1. gas-phase reaction W(CF3)Cl5 → WCl5 + CF3: PBE0-D3(BJ) W-C bond distance to the departing ligand in the reactant complex 2.260 Å, Σ(Wiberg-Mayer bond orders) to the leaving ligand 0.64, relaxed force constant of the bond that breaks 143 N/m, total Bader charge of the departing ligand in the reactant complex -0.38 e, ΔE_elec for dissociation into unrelaxed fragments 161 kJ/mol
2. glassy Ga2O3, Ga atom (with a share of the trapped electrons; neighbours O at 1.87, 1.90 and 1.93 Å; nearest metal Ga at 2.46 Å; 1.66 Å from the defect) at an O vacancy (charge 0; the missing O was bonded to 3 Ga; nearest metals Ga at 1.7 Å, Ga at 1.9 Å, Ga at 3.1 Å, Ga at 3.2 Å and Ga at 3.7 Å): r²SCAN (remark: a learned potential made the glass; includes a lasting rearrangement of the glass) increase in s-electron count within the atomic sphere relative to the same atom without the defect 0.10
3. aqueous-phase Ge–Ge cleavage reaction of Ge(GeH3)(OH)2-GeH3 (a cluster model for Ge) with F⁻, 3 further explicit waters, etchant at 1 mol/L, direct path with no adduct: r²SCAN-D4/SMD//B3LYP-D4 (remark: this method missed its lab check; ωB97M-V's barriers for Ge and SiGe are far above those from measured etch rates) ΔG‡ at 25 °C (maximum rise in G from the reactants or any prior minimum) 101.5 kJ/mol, common logarithm of the transition-state theory (TST) rate per bond per second in 1 molar etchant at 25 °C -5.0
4. amorphous Si3N4 slab terminated by F (4.3 per nm²) and NH (4.3 per nm²), reaction F* + MoCl5 → Cl* + MoFCl4, 1.16 nm² cell, gas at 10 Pa: transition-state theory on rev-vdW-DF2//r²SCAN+rVV10 (remark: this method missed its lab check on sticking probabilities; a lower path may exist; its edge-sharing tetrahedra may be unusually reactive; one patch of a glass that a learned potential made; the slab has a lower form; with estimated vibrations) log10(r_net / s⁻¹) per site at 150 °C, competing reactions neglected -7.4, log10(r_net / s⁻¹) per site at 250 °C, competing reactions neglected -6.1, log10(r_net / s⁻¹) per site at 350 °C, competing reactions neglected -5.2, log10(r_net / s⁻¹) per site at 450 °C, competing reactions neglected -4.6
5. amorphous 4:2:3 indium-gallium-zinc oxide, O atom (bonded to 1 Ga and 3 Zn at 1.96 to 2.10 Å), defect-free, quenched sample 5: r²SCAN (remark: such values missed their lab check; a learned potential made the glass) ¹⁷O QCC (C_Q) 2.96 MHz, asymmetry parameter η of the electric field gradient tensor 0.17
6. surface reaction NH3* + F* ⟶ NH2* + HF* on the W(110) slab: harmonic transition-state theory on optB88-vdW//rev-vdW-DF2 (remark: the same calculation in rev-vdW-DF2 missed its lab check on barriers; a lower minimum lies just before the saddle) log₁₀(k1/s⁻¹), forward step, per site with θ = 1 for each adsorbed reactant, T = 200 °C 1.3, log₁₀(k1/s⁻¹), forward step, per site with θ = 1 for each adsorbed reactant, T = 300 °C 3.2, log₁₀(k1/s⁻¹), forward step, per site with θ = 1 for each adsorbed reactant, T = 400 °C 4.4
7. Al substituting for Ni at the coincidence interface of NiAl(110) with Si-terminated 3C-SiC(111), substituting on the most compressed Ni site, one antisite atom per 1.16 nm², matched at 10:14 surface cells, rotated by 10.9°, SiC strained by 1.4% and -0.6%: r²SCAN (remark: not checked against measurements; an idealized interface, with no sites tried inside the SiC) solute binding energy relative to a substitutional site in bulk NiAl, negative if bound 0.09 eV
8. gas-phase dissociative electron attachment e⁻ + ZnCl(StBu) → Zn(StBu) + Cl⁻: PBE0-D3(BJ)//ωB97X-D3(BJ) (remark: not checked against measurements) thermodynamic threshold (T = 0 K) 0.92 eV
9. gas-phase reaction AlH2I → AlHI + H: a collision-limit estimate on ωB97M-V//PBE0-D3(BJ) (remark: not checked against measurements) log10 of an upper bound on the high-pressure rate constant in s⁻¹ at 200 °C -21.7, log10 of an upper bound on the high-pressure rate constant in s⁻¹ at 300 °C -14.9, log10 of an upper bound on the high-pressure rate constant in s⁻¹ at 400 °C -10.2
10. ferroelectric LiTaO3, Ar in an interstitial position (Ar_i): G0W0 from r²SCAN + r²SCAN relaxation energies (remark: the carriers may be the host's own; a lower state may be missing; the guest may have taken a host atom's site; an unsure finite-size correction; the host's gap is unsure; the carriers probably lie mostly on the host's atoms; not converged with the cell's size; not checked against measurements) charge-state transition level (4+/3+) referenced to the VBM 1.48 eV
11. amorphous-state AlOF, reaction Al* + 3 F* + 2 Si(CH3)3(OCH3)(g) → Al vacancy + AlF(OCH3)2(g) + 2 SiF(CH3)3(g) at a top Al atom (originally bonded to 4 F and 2 O), in a rebuilt form of the surface, 1.39 nm² cell: r²SCAN+rVV10 (remark: this method missed its lab check on which materials etch; one site of one small amorphous model) overall reaction energy per removed atom 5.50 eV
12. Si0.5Ge0.5(100), with OH on each dimer's Si and H on its Ge, on alternate sides of the row, recoil ejection of GeH from the surface, kick along the outward normal to the group GeH as a whole, which has 1 Ge-Ge and 2 Ge-Si bonds to the surface and whose Ge lies 2.12 Å below the highest atom, 1.22 nm² cell at 0 K, one trajectory after a recoil of 8.166 eV: r²SCAN molecular dynamics upward displacement of the GeH after 11.8 fs 0.530 Å, upward displacement of the GeH after 23.8 fs 1.02 Å, upward displacement of the GeH after 38.8 fs 1.52 Å, upward displacement of the GeH after 57.32 fs 2.00 Å, upward displacement of the GeH after 82.86 fs 2.52 Å, upward displacement of the GeH after 112.17 fs 3.02 Å
13. SiO2, recoil event initiated on the oxygen sublattice, α-quartz structure, bonded to 2 Si, 180-atom cell at 0 K, kicked along [0.1 0.09 -0.19 1], 54° from pointing at a bonded neighbour, on a line that passes 1.3 Å from the Si atom 1.0 Å ahead, one trajectory after a recoil of 15.7 eV: r²SCAN molecular dynamics time of maximum potential energy 44.4 fs, displacement of the primary knock-on atom from its lattice site at maximum potential energy 2.58 Å, O–O distance of closest approach in the simulation cell 1.37 Å, closest approach between any oxygen atom and any silicon atom in the cell 1.39 Å, Si–Si distance of closest approach in the simulation cell 2.26 Å
14. In(NCO)3⁺ → NCO⁺ + In(NCO)2 (gas phase): ωB97M-V//ωB97X-D3(BJ) (remark: not checked against measurements) dissociation energy (T = 0 K) 4.76 eV
15. 7.6×10²⁰ cm⁻³ Ga-doped SiC (polytype 3C, F-43m, C-site dopant fraction 1.56%), periodic array of neutral dopants, at the undoped r2SCAN lattice, no spin-orbit coupling: LAK on r²SCAN geometries (remark: not checked against measurements) change in energy on doping of the lowest minority-spin level arising from the splitting of the conduction band edge -0.093 eV, spectral weight of the lowest component of the split conduction band minimum in the minority-spin channel 32 %, energy of the second-lowest minority-spin CBM-derived level relative to the undoped CBM 0.054 eV, 2nd-lowest Ec sublevel spectral weight (minority spin) 66 %
16. HfZrO4 (Cmmm), C on Hf's site: DD-RSH-CAM (remark: a further charge may be stable; the carriers may be the host's own; a charge may not be stable) highest stable charge state 4 e
17. OH-terminated amorphous Al2O3 (7.2 OH nm⁻²), reaction C4H12NOSi* + H2O → C4H13NOSi + OH* at a full inhibitor layer of bis(dimethylamino)dimethylsilane (bound by SiMe2(NMe2)2 + H* → SiC4H12N* + C2H7N; 1.8 per nm²), 1.11 nm² cell, gas at 10 Pa: transition-state theory on rev-vdW-DF2//r²SCAN+rVV10 (remark: r2SCAN+rVV10 missed its lab check on layers' densities and losses; one patch of a glass that a learned potential made; the slab has a lower form) log10(r_net / s⁻¹) per site at 150 °C, competing reactions neglected -5.1, log10(r_net / s⁻¹) per site at 250 °C, competing reactions neglected -3.9, log10(r_net / s⁻¹) per site at 350 °C, competing reactions neglected -3.1, log10(r_net / s⁻¹) per site at 450 °C, competing reactions neglected -2.6
18. gas-phase reaction CH2CCHCCH → CH2CCCCH + H: ωB97M-V//PBE0-D3(BJ) reaction enthalpy ΔrH at T = 298 K 352.6 kJ/mol
19. the reaction SiH2Cl2* → SiHCl2* + H* on Si-terminated C54-TiSi2(111) precovered with 3.7 N(CH3)2 per nm², 1.36 nm² cell: harmonic transition-state theory on r²SCAN+rVV10//rev-vdW-DF2 (remark: the same calculation in rev-vdW-DF2 missed its lab check on clean surfaces' barriers; the layer rearranges into a higher form than its reference, and a lower one may exist) lg(k_rev/s⁻¹) at 300 °C, site-normalised, unit coverages 5.3, log10(reaction probability per collision from the gas) at 300 °C, site blocking by the layer ignored -4.6
20. wurtzite Al0.67Sc0.33N with compensating vacancies on 2.08% of the cation sites and compensating vacancies on 2.08% of the N sites, stress-free, one quasi-random Al31Sc16N47 cell, single domain: r²SCAN stress-form piezoelectric constant (e33) 2.51 C m⁻², stress-form piezoelectric constant (e31) -0.63 C m⁻², stress-form piezoelectric constant (e15) -0.20 C m⁻², effective thin-film piezoelectric coefficient e31,f -2.27 C m⁻²
21. elementary step Ni(CH2CHCH2)* + * → Ni* + CH2CHCH2* on NiSi(111) (Ni/Si termination): harmonic transition-state theory on rev-vdW-DF2 (remark: this method missed its lab check on barriers; the saddle has no imaginary mode on a rigid slab) base-10 logarithm of the forward reaction rate constant in s⁻¹ at 200 °C 2.8, base-10 logarithm of the forward reaction rate constant in s⁻¹ at 300 °C 4.4, base-10 logarithm of the forward reaction rate constant in s⁻¹ at 400 °C 5.6, lg(k_rev/s⁻¹) at 300 °C, site-normalised, unit coverages 0.3
22. amorphous In-Ga-Zn oxide (In:Ga:Zn = 2:1:2), Zn atom (bonded to 4 O; 3.66 Å from the defect) at interstitial H (charge +1; as a hydroxyl; nearest metals In at 2.5 Å, In at 2.7 Å, In at 2.8 Å, Zn at 2.8 Å and In at 2.9 Å): r²SCAN (remark: not checked against measurements; a learned potential made the glass; includes a lasting rearrangement of the glass; without the cell's charged background, about 0.2 eV higher per unit of positive charge; with the core hole its sign may differ) Zn 1s XPS binding energy shift (initial-state approximation) referenced to the mean of all Zn sites in the defect-free film 0.17 eV, defect-induced initial-state shift in the Zn 1s binding energy of the same atom 0.12 eV
23. Si, Pt on a lattice site next to As on a lattice site (Pt_Si–As_Si), charge -1, spin 1, about C3v symmetry, nucleus: Si with 4 Si at 2.35 to 2.36 Å, 5.99 Å from the atom with the most spin, mean of 3 alike: r²SCAN on HSE06 geometries (remark: the ground state is unsure; sensitive to the k-mesh) Voronoi spin population of the atom 0.014 electrons
24. single carbon atom adsorbed on a suspended InSe monolayer: HSE (remark: the same atoms are lower as another defect; such sites, shapes and spins missed their lab check) q_Bader(C), charge state +1 -0.79 e, total spin moment, charge state 0 0.0 μ_B, separation between the C atom and its closest neighbour, Se, for q = 0 1.80 Å, height of the C atom above the outermost atomic plane (q = 0) 0.04 Å, q_Bader(C), charge state 0 -0.77 e, total spin moment, charge state -1 1 μ_B